DFT results

Compound; Symmetry; Functional; Result
TiCrAlC; P63mc, no. 186; r2SCAN; "d ln M/d ln V 3.90; bulk modulus 135 GPa"
Ta2PtTe6; C2/m; r2SCAN+rVV10; "⟨q_Bader⟩(Pt) -0.43 e; ⟨q_Bader⟩(Ta) 1.17 e; ⟨q_Bader⟩(Te) -0.32 e"
CrMnIrSi; F-43m, no. 216; r2SCAN; formation energy -0.5 eV atom⁻¹
KNa2CuF6; P21/c, no. 14; r2SCAN; "fully spin-polarised energy range at the top of the valence band 0.62 eV; spin splitting between the conduction band edges 4.51 eV"
Ga (gallium); C2/m, no. 12; r2SCAN; electronic density of states at the Fermi level N(EF) 0.33 per eV per atom
C24H18CuN8O2; P-1; r2SCAN+rVV10; a-axis hole effective mass 14 m_0
HfBr2Cl6; C2/c, no. 15; r2SCAN+rVV10; "energy above the ground-state hull 41 meV per atom; cohesive energy per atom 3.17 eV atom⁻¹; crystallographic density Dx 3.48 g/cc; SOC-corrected formation energy -1.222 eV atom⁻¹"
Li2NiSn3O8; R-3m; r2SCAN+U; "⟨q_Bader⟩(Li) 0.91 e; ⟨q_Bader⟩(Ni) 1.29 e; ⟨q_Bader⟩(Sn) 2.51 e; ⟨q_Bader⟩(O) -1.33 e"
CuIr2O6; P42/mnm, no. 136; r2SCAN+U; "max. atomic-sphere spin moment ms 0.73 μB; energy of the lowest competing magnetic order relative to the lowest altermagnetic order -11 meV per magnetic atom"
La6Bi3AsTe2; C2/m; r2SCAN+rVV10; (ρλ)_max (worst transport axis) 32.6 ×10⁻¹⁶ Ω m²
Ca2TaMoO6; P21/c, no. 14; r2SCAN+U; "electron m* (∥ b) 0.54 m_0; electron effective mass me* along the a direction 0.86 m_0; conduction-band effective mass normal to the (001) plane 10 m_0"
C4H10CdN6OS2; P2/c, no. 13; r2SCAN+rVV10; bulk modulus 18 GPa
Y2AgGe3; Fmmm; r2SCAN; formation energy -0.6 eV atom⁻¹
MnTiF6 (manganese(II) hexafluorotitanate); R-3, no. 148; r2SCAN+U; bulk modulus 14 GPa
Mg3Ga4; Immm, no. 71; r2SCAN; "wavelength of the reflectance dip 660 nm; dip reflectance 79 %"
MgMnSe2; P4/mmm, no. 123; r2SCAN; total magnetic moment per atom 0.0 Bohr magnetons per atom
Ba3ReO5Cl2; Cmcm, no. 63; HSE06; calculated Eg 2.6 eV
SrNiGe; P213; r2SCAN; bulk modulus 70 GPa
Ca3Mg2Ag4; C2/m, no. 12; r2SCAN; "ε1 at 633 nm -12; imaginary part of the dielectric constant at a wavelength of 633 nm 7.5"
CaLaAgGe; F-43m, no. 216; r2SCAN; "calcium 3d density of states at the Fermi energy per eV per calcium atom 0.19; lanthanum 5d density of states at the Fermi energy per eV per lanthanum atom 0.53; lanthanum 4f density of states at the Fermi energy per eV per lanthanum atom 0.10; silver 4d density of states at the Fermi energy per eV per silver atom 0.018; germanium 4s density of states at the Fermi energy per eV per germanium atom 0.028; germanium 4p density of states at the Fermi energy per eV per germanium atom 0.15"
double perovskite barium lutetium tantalate; -; r2SCAN; highest NQR transition frequency for O 0.050 MHz
MgFe2Cr3O8; Cm, no. 8; r2SCAN+U; "modulus of elasticity in shear 69.7 GPa; elastic modulus (E) 186 GPa; Poisson ratio 0.33; crystallographic density Dx 4.71 g/cc; bulk modulus 186 GPa; universal anisotropy factor AU 0.62"
Ag3Cd2Cl8; C2/m, no. 12; r2SCAN+rVV10; "⟨q_Bader⟩(Ag) 0.71 e; ⟨q_Bader⟩(Cd) 1.22 e; ⟨q_Bader⟩(Cl) -0.57 e"
Sc2Ti4In3C3; C2/c, no. 15; r2SCAN; "scandium 3d density of states at the Fermi energy per eV per scandium atom 0.58; titanium 3d density of states at the Fermi energy per eV per titanium atom 0.78; indium 5s density of states at the Fermi energy per eV per indium atom 0.043; indium 5p density of states at the Fermi energy per eV per indium atom 0.19; carbon 2p density of states at the Fermi energy per eV per carbon atom 0.057"